DFT results

| formula | symmetry | case | functional | remark | result |
|---|---|---|---|---|---|
| H-terminated Si(110) | - | reaction Ge2H6(g) + H* → GeH3* + GeH4(g) (exchange with a surface group; the molecule's Ge atom gives one of its own H atoms to the leaving group, and takes the surface's) at a surface Si atom, 1.25 nm² cell | rev-vdW-DF2//r²SCAN+rVV10 | not checked against measurements | energy of adsorption before reaction, with negative values for bound states -0.24 eV; reaction energy ΔE, separated reactants → separated products -0.07 eV; E(adsorbed products) − E(separated reactants), before desorption -0.24 eV; desorption energy of the volatile product 0.17 eV |
| gas-phase reaction HCl + Si(O)(OSiH3)2 → SiCl(OH)(OSiH3)2 | - | second reactant: a molecular model of a silanone, which is an Si=O; surface modeled: silica | ωB97X-D3(BJ) | - | change in entropy from reactants to products at 298 K and 1 bar -129.3 J/(mol K); ZPE contribution to the enthalpy of reaction 14.6 kJ/mol |
| hexagonal VSi2 (vanadium disilicide) | P6222, hexagonal | randomly placed Si atoms on V sites, 5.8 per 100 lattice sites, or 17% of the V sites | GGA-PBEsol | - | minimum interatomic distance r_min for V-V pairs 3.02 angstrom; shortest V–Si distance 2.39 angstrom; minimum interatomic distance r_min for Si-Si pairs 2.32 angstrom |
| gaseous MoMeCl5 | - | name: pentachloro(methyl)molybdenum | ωB97X-D3(BJ) | - | E_ZPE 1.217 eV |
| intermediate of the gas-phase silylation Ir(acac)(CO)2 + SiH2Cl2 → Ir(SiHCl2)(CO)2 + Hacac | - | singlet, whose only reacting bonds are the old Ir-O and the new Ir-Si; Hacac: acetylacetone (enol), acac: acetylacetonate | ωB97X-D3(BJ) | - | r_H–O (bond formed during the reaction) 2.56 angstrom; Mayer bond order of the new H–O bond made by the reaction 0.00 |
| atomic C adsorbed on Rh(211) precovered with 7.5 O per nm² | - | 1.07 nm² cell | RPBE//rev-vdW-DF2 | the same calculation in rev-vdW-DF2 missed its lab check on clean surfaces; the layer rearranges into a higher form than its reference, and a lower one may exist | formation energy w.r.t. CH4(g) + H2(g) 1.60 eV; coverage-induced change in adsorption energy from the clean surface (positive if weaker) 0.26 eV |
| substitutional Sn impurity at a lattice site 3.0 Å beneath the (10-10) surface of Ru | - | - | r²SCAN+rVV10 on rescaled rev-vdW-DF2 geometries | the same calculation in rev-vdW-DF2 missed its lab check on pure metals | substitutional energy of Sn at the Ru site (reference states: crystalline α-Sn and Ru) 0.91 eV; ΔE_seg (this site minus the equivalent site at 4.6 Å depth) 0.16 eV |
| interstitial O in amorphous In-Ga-Zn oxide (In:Ga:Zn = 1:2:1) | - | at a site where it rests at charge 0 as a peroxide ion, with O bonded to Ga at 1.97 Å, Zn at 2.06 Å, and O bonded to In at 2.15 Å, In at 2.16 Å | DD-PBE0 | a learned potential made the glass; not checked against measurements, and a related check on crystals missed; a single hole may be bound too weakly; one site in one model | effective correlation energy U -1.45 eV |
| monoclinic HfO2(010) between W(110) electrodes | - | Hf atom (bonded to 5 O at 2.03 to 2.49 Å and 1 W at 3.23 Å; 2.7 Å into the monoclinic HfO2(010) from the electrode's outer plane) in a stack | r²SCAN ΔSCF | atoms' shifts narrowly missed their lab check; one small model of the interface; a final state screened by an electron from the metal, up to 1 eV under the poorly screened one; the oxide's binding energies are probably too high | Hf 4f core-level shift relative to the free HfF4 molecule (solid BE from EF, molecular BE from E_vac) -9.22 eV |
| gas-phase dissociative attachment (e + NiO(OH) → OH⁻ + NiO) | - | - | PBE0-D3(BJ)//ωB97X-D3(BJ) | not checked against measurements | Eth (thermochemical, 0 K) 1.92 eV |
| the reaction Ir(EtCp)(cod)* + O* → Ir(cyclo[C(CHCH3)CHCHCHCH])(cod)* + OH* on Ir(111) precovered with 5.0 O per nm² | - | 1.61 nm² cell, cod: 1,5-cyclooctadiene | harmonic transition-state theory on RPBE//rev-vdW-DF2 | may be too fast, as any rise to the separated fragments isn't counted | log10 of the forward rate constant in site⁻¹ s⁻¹ at 200 °C and unit coverages 0.9; log10 of the forward rate constant in site⁻¹ s⁻¹ at 300 °C and unit coverages 3.1; log10 of the forward rate constant in site⁻¹ s⁻¹ at 400 °C and unit coverages 4.6 |
| gaseous TiCl(OMe)2 | - | name: chlorodimethoxotitanium | binary-encounter-Bethe (BEB) theory on Hartree-Fock orbitals with an ωB97M-V threshold | not checked against measurements; Hartree-Fock's electronic state may differ from DFT's | maximum total electron ionization cross section σ_max 15.9 Å²; incident electron energy at maximum ionization cross section 78 eV |
| InAl7N8 | Cm | Gd on In's site, an ordered alloy | r²SCAN | - | Bader charge on Gd for defect charge state q = 0 1.84 e |
| polar o-HfO2 with 3.12% of the cations replaced by Te | - | stress-free, one quasi-random Hf31TeO64 cell, single domain, axis 1 the long one and 3 along the polarization as counted from fluorite | r²SCAN+rVV10 | not checked against measurements | C11 402 GPa; C22 407 GPa; C33 397 GPa; C23 132 GPa; C13 119 GPa; C12 158 GPa |
| trigonal Ta2N (tantalum heminitride) | P-31m, trigonal | Ta-site Ru (RuTa), rich limits set by the pure elements or spontaneous vacancies, ignoring other compounds | optB86b-vdW on r²SCAN geometries | not checked against measurements | defect formation energy of dissolved Ru, Ta-rich chemical potentials, bulk Ru reference 2.15 eV; defect formation energy of dissolved Ru, N-rich chemical potentials, bulk Ru reference 0.61 eV |
| polar Pca2₁ phase of HfO2 with 6.25 cat.% Al and compensating vacancies on 1.56% of O sites | - | (001) film at -3% biaxial strain, one quasi-random Hf30Al2O63 cell, single domain, axis 1 the long one and 3 along the polarization as counted from fluorite | GGA-PBEsol | not checked against measurements | C44 76 GPa; C55 81 GPa; C66 131 GPa |
| short-circuited SrRuO3/PbTiO3/SrRuO3 (001) capacitor with a tetragonal P4mm film and RuO2-terminated electrodes | - | 17 cation planes thick, ending in PbO, cubic perovskite SrRuO3 strained to fit the film, abrupt single-domain model | r²SCAN+rVV10 | not checked against measurements; a band edge is near the Fermi level in r2SCAN+rVV10, so carriers may spill into the film | zero-field polarization Pz of the local structure in the middle of the film 70.1 μC/cm2; electric displacement field (D) at the film midplane 67.7 μC/cm2 |
| Ta2O5 (amorphous) | - | reaction Ta-O + NH3 → Ta-NH2 + H-O of one molecule with one Ta-O bond, at one 2.13 Å bond picked as typical, with the attacked Ta bonded to 6 O, and the leaving O to 3 Ta at angles of 98° and 147° to the bond | rev-vdW-DF2 on r²SCAN+rVV10 geometries | not checked against measurements; a learned potential made the glass; the search is unsure in glasses with a metal | reactant complex energy with respect to the isolated molecule and the empty glass 0.36 eV |
| wurtzite AlN containing 16.7 at.% gadolinium relative to total cations | - | (0001) film at +1% biaxial strain, one quasi-random Al40Gd8N48 cell, uniform polarization reversal through the layered hexagonal structure | DFT-LDA | the same calculation in r2SCAN+rVV10 missed its lab check; real films switch at far lower fields | intrinsic coercive field from the maximum slope of the switching path, forward 29.1 MV/cm; Ec (intrinsic, max. path slope, backward) 28.6 MV/cm |
| AlCl adsorbed on Al/Ir-terminated IrAl(110) | - | 1.02 nm² cell | r²SCAN+rVV10//rev-vdW-DF2 | not checked against measurements | average binding energy per adsorbate at 1.0 per nm², with negative meaning bound -3.93 eV; average binding energy per adsorbate at 2.9 per nm², with negative meaning bound -3.90 eV; average binding energy per adsorbate at 3.9 per nm², with negative meaning bound -3.91 eV; average binding energy per adsorbate at 4.9 per nm², with negative meaning bound -3.88 eV; average binding energy per adsorbate at 5.9 per nm², with negative meaning bound -3.85 eV; average binding energy per adsorbate at 6.8 per nm², with negative meaning bound -3.78 eV |
| Si substituting for Ti at the metastable form of the coincidence interface of C54 TiSi2(001) with N-terminated TiN(111) | - | one antisite atom per 1.38 nm², matched at 7:19 surface cells, rotated by 4.2°, TiN strained by -3.1% and -3.6%, with a the shortest axis and c the longest | r²SCAN | not checked against measurements; an idealized interface, with no sites tried inside the TiN; the clean interface may be only metastable; the fracture surfaces are metastable; the host has moments that may be an artifact; the conductor would break within itself first | free-surface segregation energy from a substitutional site in bulk TiSi2 (negative if bound) (antisite atom on the TiN fracture surface) -6.83 eV |
| gas-phase dissociative ionization e⁻ + TeMe(SMe) → Te(SMe) + CH3⁺ + 2 e⁻ | - | - | B2GP-PLYP-D3(BJ)//ωB97X-D3(BJ) | not checked against measurements | Eth (thermochemical, 0 K) 11.85 eV |
| SiI3CH2CHCH2 on the Ni/Si-terminated NiSi(010) surface (b < a < c setting) | - | - | optB88-vdW//rev-vdW-DF2 | the same calculation in rev-vdW-DF2 missed its lab check | adsorption energy, with more negative values meaning stronger binding -2.33 eV; E_f (vs. CH4(g), SiH4(g), HI(g), H2(g)) -1.62 eV |
| a-HfF4 | - | reaction Hf* + 4 F* + HI(g) → Hf vacancy + HfF3I(g) + HF(g) at a top Hf atom (originally bonded to 6 F), 1.39 nm² cell | r²SCAN+rVV10 | this method missed its lab check on which materials etch; one site of one small amorphous model | total reaction energy per atom removed 3.31 eV |
| the aqueous equilibrium [Zr(OH)4(H2O)2] + C2F3O2⁻ + H⁺ ⇌ [Zr(C2F3O2)(OH)3(H2O)2] + H2O | - | ligand, in any protonation state: trifluoroacetate | r²SCAN-D4/SMD//B3LYP-D4 with 12 explicit outer waters | not checked against measurements, and ωB97M-V/SMD's mean absolute error on binding constants is 1.8 log units | base-10 logarithm of the equilibrium constant at 25 °C 5.3 |
| S vacancy (V_S) in an unsupported 1T-SnS2 monolayer | - | - | r²SCAN+rVV10 | not checked against measurements | formation energy of the neutral defect relative to α-S 2.10 eV; formation energy at q = 0 under tin-rich conditions 1.41 eV; formation energy at q = 0 under sulfur-rich conditions 2.10 eV |
| α-quartz silicon(IV) oxide | - | O-site vacancy next to interstitial H (V_O–H_i), charge 0, spin 1/2, about C1 symmetry, nucleus: O with 2 Si at 1.61 to 1.62 Å, 3.36 Å from the atom with the most spin | r²SCAN on HSE06 geometries | this charge is never the stable one | electric quadrupole interaction constant eQV_zz/h of O-17 -5.16 MHz; atomic spin population (Voronoi partitioning) 0.028 electrons |
| anatase TiO2:Zr (2 Zr_Ti per 8 f.u.) | - | one quasi-random cell, stress-free, space group P-1, the ideal anatase cell's axes a ≤ b, single domain at 0 K and fixed strain | DFT-LDA | the same calculation in r2SCAN+rVV10 missed its lab check | large-signal εr (E ∥ a, ±1 MV/cm) 74.1; P_ind along a at 1 MV/cm 6.47 μC/cm2; Wst (1 MV/cm, E ∥ a) 3.11 J/cm³ |
| hexagonal SiC (carborundum) | P63mc, hexagonal | 4H polytype, in shear on (11-22) along [11-2-3], other stresses relaxed | r²SCAN | - | minimum acoustic wave modulus ρv_min² (29.8% shear strain) 25.7 GPa |
| gas-phase reaction Rh(MeCp)(cod) → Rh(MeCp) + cod | - | cod: 1,5-cyclooctadiene | ωB97M(2)//PBE0-D3(BJ) | not checked against measurements | BDE_298 404.7 kJ/mol |
| gas-phase dissociative electron attachment e⁻ + Al(nBu)Cl2 → Al(nBu)Cl + Cl⁻ | - | - | PBE0-D3(BJ)//ωB97X-D3(BJ) | not checked against measurements | Eth (thermochemical, 0 K) 1.48 eV |
| O-vacancy defect near the interface of an amorphous HfO2 film on amorphous InGa3Zn2O8 | - | 2.6 Å into the amorphous InGa3Zn2O8 from interface 2, total charge +1, reaction: H in the O vacancy → the vacancy + H on a nearby anion | r²SCAN | one path at one site in one model; the products have a lower arrangement; only H's modes are counted; not checked against measurements | zero-point energy correction to the forward activation energy, with hydrogen -0.041 eV; zero-point correction to the forward migration or reaction barrier for ²H -0.029 eV; zero-point correction to the reverse barrier with hydrogen -0.178 eV; ZPE correction to the reverse activation energy (D) -0.126 eV; reaction ZPE change, products minus reactants, with ¹H 0.138 eV; difference in zero-point energy between products and reactants, with deuterium 0.097 eV |